AlB2-type TaB2 [No. 191] was studied in PBEsol, where its electronic mean free path at T = 300 K equals 6.641 nm.
Within PBEsol, rock-salt SnAs [No. 225] (1.5 GPa) is found to have an electronic mean free path at T = 300 K of 13.88 nm.
Within PBEsol, Cu3Au-type Pt3Sn (4 GPa) is found to have an electronic mean free path at T = 300 K of 6.832 nm.
Within PBEsol, B2 MgY is found to have an electronic mean free path at T = 300 K of 2.668 nm.